Simulation summary

With DFT (r2SCAN), we obtain for SrZn2Ga2 (I4/mmm) a cell volume per atom of 20.1 Å³ per atom.
With r²SCAN+rVV10, we obtain for hexagonal Ba-Zn compound BaZn2 (P6/mmm) a net magnetic moment μ of 0.00 μB/atom.
With DFT (r2SCAN), we obtain for tetragonal Li-Pd-Pb compound Li3Pd4Pb (I4/mmm) a calculated density of 8.94 g/cm³, an energy above the convex hull of competing phases of -14 meV atom⁻¹, a cohesive energy of 3.43 eV per atom and a DOS at the Fermi level of 0.20 per eV per atom.
With r²SCAN+rVV10, we obtain for monoclinic Cs2S3O6 (C2/c) a cell volume per atom of 19.4 Å³ per atom.
Calculations on orthorhombic Li-Ca-Ag compound LiCa2Ag2 (Immm) with DFT (PBEsol) yield a calculated density of 4.19 g/cm³ and a DOS at the Fermi level of 0.51 per eV per atom.
With DFT (r2SCAN), we obtain for NaLaMgH6 (P3m1) a calculated density of 3.29 g/cm³, an energy above the convex hull of competing phases of 30 meV atom⁻¹ and a cohesive energy of 2.74 eV per atom.
With DFT (r2SCAN), we obtain for cubic calcium scandium iron hydride (CaScFeH6) (F-43m) a maximum magnetic moment on an individual atom of 0.55 μB, a J_s of 0.15 T, a magnitude of the spin polarisation P at the Fermi energy of 100 % and an E(lowest non-FM order) − E(FM) of 11 meV per magnetic atom.
In experiments on Ta2O5 (phase not stated), the electronic permittivity is 4.8. Calculations on orthorhombic tantalum oxide (Ta2O5) (Cmmm) with DFT (r2SCAN) yield an electronic dielectric constant of 4.89, a frequency of the lowest-lying optical mode of -36 cm^-1, a max. Gamma-point phonon frequency (incl. LO/TO splitting) of 1008 cm^-1, a maximum refractive index n over all polarization directions of 2.44 and a largest principal Born effective charge of Ta of 9.81 e.
With DFT (PBEsol), we obtain for BaPt2B (P4/mbm) (wavelength: 633, thickness: 10) an a* of 2, a yellowness (b*) of -5, a chroma C* of 5, a planar-surface α_s of 63 %, a visible light transmittance of a film 10 nm thick of 42 % and a spectral width of the hyperbolic region of 0.00 eV.
Calculations on cubic ordered Ba0.5Sr0.5 (Pm-3m) with r²SCAN, at 300 K with vibrations yield an equilibrium volume at 300 K (r2SCAN + phonons) of 61.95 Å³ per atom.
Calculations on tetragonal Li-Pd-Cu compound LiPd2Cu (P4/mmm) with DFT (PBEsol) yield a cell volume per atom of 12.8 Å³ per atom.
Calculations on monoclinic TaNbN2Cl2 (P21/m) with r²SCAN+rVV10 yield a calculated density of 5.92 g/cm³, an energy above the convex hull of competing phases of 28 meV atom⁻¹, a cohesive energy of 6.01 eV per atom and a DOS at the Fermi level of 0.14 per eV per atom.
Calculations on tetragonal thorium cobalt silicide (ThCoSi) (I41md) with DFT (r2SCAN) yield a maximum magnetic moment on an individual atom of 0.77 μB, a J_s of 0.15 T, a magnitude of the spin polarisation P at the Fermi energy of 2 % and an E(lowest non-FM order) − E(FM) of 10 meV per magnetic atom.
With hybrid DFT (HSE06), we obtain for orthorhombic LiB2CN (Pbcm) a theoretical minimum direct band gap of 2.59 eV.
With r²SCAN+rVV10, we obtain for monoclinic thallium indium tin sulfide (TlInSn2S4) (C2/m) a cell volume per atom of 24.3 Å³ per atom.
Calculations on Hf3N4 (C2/m) with DFT (r2SCAN) yield a formation energy per atom of -1.88 eV per atom.